Simulation summary

1. hydroxylated (0001) surface of hexagonal La₂O₃ with 10.0 OH groups per square nanometer, band of the O-H stretch of hydrogen-bonded OH bonded to three La (one mode per cell), 1.2 nm² surface cell: rev-vdW-DF2 (remark: one of several forms of this termination) mean length of the stretching bonds 1.006 Å
2. electron attachment to an isolated HNCO molecule with dissociation into neutral CO and the NH⁻ anion, parent molecule: isocyanic acid: ωB97M-V//ωB97X-D3(BJ) (remark: not checked against measurements) thermochemical threshold energy at 0 K 3.44 eV
3. α-cristobalite SiO2(101) with 4.9 single silanols per nm², reaction O-SiH2I* + NH2 → O-SiHI* + NH3 (hydrogen abstraction by a radical; following O-H* + SiH2I2 → O-SiH2I* + HI; the grafted Si is bonded to one O of the surface), 1.63 nm² cell: RPBE//r²SCAN+rVV10 (remark: not checked against measurements; depends by tenths of an eV on whether the radical is hydrogen-bonded; depends on whether the radical takes a hydrogen bond) activation barrier (from the adsorbed state) 0.02 eV, transition-state energy (relative to the separated reactants) -0.29 eV, reverse barrier (from the adsorbed products) 1.07 eV, overall barrier (largest rise from any state to a later one, desorption included) 0.32 eV
4. clean Si(001)-(2×1) with a subsurface Sn atom under the reaction site, reaction AsH3(g) → AsH2* + H* (dissociative adsorption) at the two atoms of one dimer (bare Si and bare Si), 2.36 nm² supercell: rev-vdW-DF2//r²SCAN+rVV10 (remark: not checked against measurements) reaction energy (from the separated reactants to the product) -2.23 eV